Calculated properties

r²SCAN+rVV10 predicts that tetragonal InKTe<sub>2</sub> (I4/mcm) has a change of the mean refractive index with pressure of 64.81 10⁻³ per GPa, a largest stress-optic coefficient of 46.45 per TPa, a largest acousto-optic figure of merit for longitudinal sound of 114.84 10⁻¹⁵ s³/kg and a largest Brillouin figure n⁷p²/ρv of 2028 10⁻⁹ m² s/kg.
PBEsol predicts that MoTe3O9 (P31c) has a change of the mean refractive index with pressure of 42.82 10⁻³ per GPa, a largest stress-optic coefficient of 10.95 per TPa, a largest acousto-optic figure of merit for longitudinal sound of 99.27 10⁻¹⁵ s³/kg and a largest Brillouin figure n⁷p²/ρv of 1873.7 10⁻⁹ m² s/kg.
r2SCAN predicts that rutile SnO<sub>2</sub> (P4<sub>2</sub>/mnm) has a change of the mean refractive index with pressure of -4.94 10⁻³ per GPa, a largest stress-optic coefficient of 6.51 per TPa, a largest acousto-optic figure of merit for longitudinal sound of 3.68 10⁻¹⁵ s³/kg and a largest Brillouin figure n⁷p²/ρv of 312.4 10⁻⁹ m² s/kg.
r²SCAN+rVV10 gives NaGeNbO5 (P21/c) a change of the mean refractive index with pressure of 5.30 10⁻³ per GPa, a largest stress-optic coefficient of 12.64 per TPa, a largest acousto-optic figure of merit for longitudinal sound of 19.59 10⁻¹⁵ s³/kg and a largest Brillouin figure n⁷p²/ρv of 532 10⁻⁹ m² s/kg.
r²SCAN+rVV10 gives VCuAg2O4 (P1) a change of the mean refractive index with pressure of 17.11 10⁻³ per GPa, a largest stress-optic coefficient of 36.2 per TPa, a largest acousto-optic figure of merit for longitudinal sound of 35.08 10⁻¹⁵ s³/kg and a largest Brillouin figure n⁷p²/ρv of 1650.4 10⁻⁹ m² s/kg.
r²SCAN+rVV10 gives orthorhombic KICl<sub>2</sub> (Pnma) a change of the mean refractive index with pressure of 65.95 10⁻³ per GPa, a largest acousto-optic figure of merit for longitudinal sound of 189.81 10⁻¹⁵ s³/kg and a largest Brillouin figure n⁷p²/ρv of 2729.9 10⁻⁹ m² s/kg.
r2SCAN gives orthorhombic Y<sub>2</sub>BaO<sub>4</sub> (Pnma) a change of the mean refractive index with pressure of 1.91 10⁻³ per GPa, a largest stress-optic coefficient of 1.33 per TPa, a largest acousto-optic figure of merit for longitudinal sound of 0.30 10⁻¹⁵ s³/kg and a largest Brillouin figure n⁷p²/ρv of 21.5 10⁻⁹ m² s/kg.
r²SCAN+rVV10 gives orthorhombic VTl<sub>3</sub>O<sub>4</sub> (Imm2) a change of the mean refractive index with pressure of 46.09 10⁻³ per GPa, a largest stress-optic coefficient of 71.51 per TPa, a largest acousto-optic figure of merit for longitudinal sound of 250.00 10⁻¹⁵ s³/kg and a largest Brillouin figure n⁷p²/ρv of 2028.5 10⁻⁹ m² s/kg.
r²SCAN+rVV10 predicts that RbAgH3 (I4/mmm) has a change of the mean refractive index with pressure of 292.71 10⁻³ per GPa, a largest stress-optic coefficient of 1355.4 per TPa, a largest acousto-optic figure of merit for longitudinal sound of 13901.6 10⁻¹⁵ s³/kg and a largest Brillouin figure n⁷p²/ρv of 89338.2 10⁻⁹ m² s/kg.
r²SCAN+rVV10 gives rhombohedral BiNa<sub>3</sub>Se<sub>3</sub> (R3c) a change of the mean refractive index with pressure of 69.33 10⁻³ per GPa, a largest stress-optic coefficient of 124.8 per TPa, a largest acousto-optic figure of merit for longitudinal sound of 985.87 10⁻¹⁵ s³/kg and a largest Brillouin figure n⁷p²/ρv of 1787 10⁻⁹ m² s/kg.
r2SCAN predicts that tetragonal AlGaCu<sub>2</sub>Se<sub>4</sub> (I-4) has a change of the mean refractive index with pressure of -10.76 10⁻³ per GPa, a largest stress-optic coefficient of 33.46 per TPa, a largest acousto-optic figure of merit for longitudinal sound of 37.39 10⁻¹⁵ s³/kg and a largest Brillouin figure n⁷p²/ρv of 172.5 10⁻⁹ m² s/kg.
r2SCAN predicts that triclinic SnCa<sub>5</sub>Si<sub>2</sub>O<sub>8</sub>I<sub>4</sub> (P1) has a change of the mean refractive index with pressure of 19.88 10⁻³ per GPa, a largest stress-optic coefficient of 13.19 per TPa, a largest acousto-optic figure of merit for longitudinal sound of 21.19 10⁻¹⁵ s³/kg and a largest Brillouin figure n⁷p²/ρv of 408.2 10⁻⁹ m² s/kg.
r²SCAN+rVV10 gives Cs2CdGeTe4 (C2) a change of the mean refractive index with pressure of 152.66 10⁻³ per GPa, a largest stress-optic coefficient of 123.25 per TPa, a largest acousto-optic figure of merit for longitudinal sound of 1091.3 10⁻¹⁵ s³/kg and a largest Brillouin figure n⁷p²/ρv of 5719 10⁻⁹ m² s/kg.
r²SCAN+rVV10 predicts that monoclinic TiZrO<sub>4</sub> (Pc) has a change of the mean refractive index with pressure of 0.38 10⁻³ per GPa, a largest stress-optic coefficient of 7.78 per TPa, a largest acousto-optic figure of merit for longitudinal sound of 1.09 10⁻¹⁵ s³/kg and a largest Brillouin figure n⁷p²/ρv of 154 10⁻⁹ m² s/kg.
r²SCAN+rVV10 predicts that monoclinic CdI<sub>2</sub>O<sub>6</sub> (P2<sub>1</sub>) has a change of the mean refractive index with pressure of 59.82 10⁻³ per GPa, a largest stress-optic coefficient of 52.1 per TPa, a largest acousto-optic figure of merit for longitudinal sound of 156.30 10⁻¹⁵ s³/kg and a largest Brillouin figure n⁷p²/ρv of 1213.6 10⁻⁹ m² s/kg.
r2SCAN predicts that tetragonal ZnBi<sub>3</sub>PbLi<sub>3</sub>Cl<sub>16</sub> (P-4) has a change of the mean refractive index with pressure of 14.15 10⁻³ per GPa, a largest stress-optic coefficient of 36.86 per TPa, a largest acousto-optic figure of merit for longitudinal sound of 12.34 10⁻¹⁵ s³/kg and a largest Brillouin figure n⁷p²/ρv of 294.4 10⁻⁹ m² s/kg.
r²SCAN+rVV10 gives triclinic VTl<sub>5</sub>O<sub>5</sub> (P1) a change of the mean refractive index with pressure of 82.71 10⁻³ per GPa, a largest stress-optic coefficient of 85.42 per TPa, a largest acousto-optic figure of merit for longitudinal sound of 546.60 10⁻¹⁵ s³/kg and a largest Brillouin figure n⁷p²/ρv of 5977.4 10⁻⁹ m² s/kg.
r²SCAN+rVV10 predicts that orthorhombic BiNaCl<sub>4</sub> (P2<sub>1</sub>2<sub>1</sub>2) has a change of the mean refractive index with pressure of 27.08 10⁻³ per GPa, a largest stress-optic coefficient of 38.4 per TPa, a largest acousto-optic figure of merit for longitudinal sound of 33.04 10⁻¹⁵ s³/kg and a largest Brillouin figure n⁷p²/ρv of 438 10⁻⁹ m² s/kg.
r²SCAN+rVV10 gives monoclinic BaI<sub>2</sub>O<sub>6</sub> (C2/c) a change of the mean refractive index with pressure of 38.50 10⁻³ per GPa, a largest stress-optic coefficient of 46.5 per TPa, a largest acousto-optic figure of merit for longitudinal sound of 65.14 10⁻¹⁵ s³/kg and a largest Brillouin figure n⁷p²/ρv of 704 10⁻⁹ m² s/kg.
r2SCAN gives Rb2BrCl5 (P21/m) a change of the mean refractive index with pressure of 57.61 10⁻³ per GPa, a largest stress-optic coefficient of 89.92 per TPa, a largest acousto-optic figure of merit for longitudinal sound of 125.93 10⁻¹⁵ s³/kg and a largest Brillouin figure n⁷p²/ρv of 1511 10⁻⁹ m² s/kg.
r²SCAN+rVV10 gives monoclinic NaGeVO<sub>5</sub> (P2<sub>1</sub>/c) a change of the mean refractive index with pressure of 9.55 10⁻³ per GPa, a largest stress-optic coefficient of 7.75 per TPa, a largest acousto-optic figure of merit for longitudinal sound of 21.43 10⁻¹⁵ s³/kg and a largest Brillouin figure n⁷p²/ρv of 454 10⁻⁹ m² s/kg.
r²SCAN+rVV10 predicts that tetragonal NH<sub>4</sub>In<sub>4</sub>Br<sub>5</sub> (P-4) has a change of the mean refractive index with pressure of 87.56 10⁻³ per GPa, a largest stress-optic coefficient of 88.78 per TPa, a largest acousto-optic figure of merit for longitudinal sound of 528.33 10⁻¹⁵ s³/kg and a largest Brillouin figure n⁷p²/ρv of 2175 10⁻⁹ m² s/kg.
r²SCAN+rVV10 gives monoclinic ZnNa<sub>2</sub>SiS<sub>4</sub> (Pc) a change of the mean refractive index with pressure of 38.19 10⁻³ per GPa, a largest stress-optic coefficient of 41.3 per TPa, a largest acousto-optic figure of merit for longitudinal sound of 15.14 10⁻¹⁵ s³/kg and a largest Brillouin figure n⁷p²/ρv of 427.8 10⁻⁹ m² s/kg.
r²SCAN+rVV10 predicts that rhombohedral LaKSe<sub>2</sub> (R-3m) has a change of the mean refractive index with pressure of 16.95 10⁻³ per GPa, a largest stress-optic coefficient of 13.85 per TPa, a largest acousto-optic figure of merit for longitudinal sound of 12.80 10⁻¹⁵ s³/kg and a largest Brillouin figure n⁷p²/ρv of 359 10⁻⁹ m² s/kg.
r²SCAN+rVV10 gives Tl6Ti2O7 (C2/m) a change of the mean refractive index with pressure of 78.24 10⁻³ per GPa, a largest acousto-optic figure of merit for longitudinal sound of 357.50 10⁻¹⁵ s³/kg and a largest Brillouin figure n⁷p²/ρv of 3032 10⁻⁹ m² s/kg.
r²SCAN+rVV10 gives tetragonal YOI (P4/nmm) a change of the mean refractive index with pressure of 38.02 10⁻³ per GPa, a largest stress-optic coefficient of 22.27 per TPa, a largest acousto-optic figure of merit for longitudinal sound of 144.16 10⁻¹⁵ s³/kg and a largest Brillouin figure n⁷p²/ρv of 584 10⁻⁹ m² s/kg.